Ir5Ni3 in No. 119 by r2SCAN meta-GGA => lattice parameter a 3.711 Å, c-axis lattice parameter 15.07 Å, volumetric mass density 18.20 g cm⁻³, average distance from each atom to its closest neighbor 2.598 Å, distance from nickel to the closest atom in its first coordination shell 2.591 Å, maximum first-shell bond length around nickel 2.673 Å
In5P2AsSb2 in No. 119 by r2SCAN meta-GGA => lattice parameter a 4.394 Å, c-axis lattice parameter 30.94 Å, volumetric mass density 5.307 g cm⁻³, average distance from each atom to its closest neighbor 2.666 Å
Ag5FCl4 in No. 139, under biaxial strain of +1.2% in the (001) plane by r2SCAN meta-GGA => lattice parameter a 9.105 Å, c-axis lattice parameter 5.208 Å, volumetric mass density 5.385 g cm⁻³, average distance from each atom to its closest neighbor 2.535 Å, distance from fluorine to the closest atom in its first coordination shell 2.460 Å, maximum first-shell bond length around fluorine 2.604 Å
In6GaP2Sb5 in No. 160, under an applied pressure of 1.5 GPa by r2SCAN meta-GGA => lattice parameter a 4.424 Å, c-axis lattice parameter 76.16 Å, volumetric mass density 5.516 g cm⁻³, average distance from each atom to its closest neighbor 2.662 Å, distance from antimony to the closest atom in its first coordination shell 2.757 Å, maximum first-shell bond length around antimony 2.814 Å
MnAu8Cu2 in No. 12, under biaxial strain of -0.75% in the (100) plane by DFT (PBEsol) => lattice parameter a 14.28 Å, unit cell dimension b 4.007 Å, c-axis lattice parameter 6.334 Å, volumetric mass density 16.84 g cm⁻³, average distance from each atom to its closest neighbor 2.723 Å, distance from gold to the closest atom in its first coordination shell 2.676 Å
Sc2Ti3N4 in No. 164, under biaxial strain of +1% in the (0001) plane by r2SCAN meta-GGA => lattice parameter a 3.101 Å, c-axis lattice parameter 12.38 Å, volumetric mass density 4.662 g cm⁻³, average distance from each atom to its closest neighbor 2.150 Å, distance from titanium to the closest atom in its first coordination shell 2.110 Å, maximum first-shell bond length around titanium 2.144 Å
Hf4AlC3 in No. 194, under biaxial strain of -1% in the (11-20) plane by r2SCAN meta-GGA => lattice parameter a 3.261 Å, c-axis lattice parameter 24.65 Å, volumetric mass density 11.29 g cm⁻³, average distance from each atom to its closest neighbor 2.329 Å, distance from carbon to the closest atom in its first coordination shell 2.209 Å, maximum first-shell bond length around carbon 2.372 Å
Cd2HgS2Te in No. 44 by DFT (PBEsol) => lattice parameter a 4.295 Å, unit cell dimension b 12.88 Å, c-axis lattice parameter 6.045 Å, volumetric mass density 6.132 g cm⁻³, average distance from each atom to its closest neighbor 2.580 Å
Al3B5N5As3 in No. 156 by r²SCAN+rVV10 => lattice parameter a 2.801 Å, c-axis lattice parameter 26.44 Å, volumetric mass density 3.972 g cm⁻³, average distance from each atom to its closest neighbor 1.892 Å
CoPt5Zn4 in No. 123, under biaxial strain of -0.5% in the (001) plane by r2SCAN meta-GGA => lattice parameter a 2.805 Å, c-axis lattice parameter 17.73 Å, volumetric mass density 15.42 g cm⁻³, average distance from each atom to its closest neighbor 2.656 Å, distance from platinum to the closest atom in its first coordination shell 2.638 Å, maximum first-shell bond length around platinum 2.805 Å
TaGeW2Si2 in No. 38, under an applied pressure of 20 GPa by r2SCAN meta-GGA => lattice parameter a 3.277 Å, unit cell dimension b 4.173 Å, c-axis lattice parameter 12.14 Å, volumetric mass density 13.54 g cm⁻³, average distance from each atom to its closest neighbor 2.519 Å, distance from germanium to the closest atom in its first coordination shell 2.588 Å
TaNbRu2Cu4 in No. 25 by r2SCAN meta-GGA => lattice parameter a 3.644 Å, unit cell dimension b 3.902 Å, c-axis lattice parameter 7.681 Å, volumetric mass density 11.10 g cm⁻³, average distance from each atom to its closest neighbor 2.596 Å, distance from tantalum to the closest atom in its first coordination shell 2.534 Å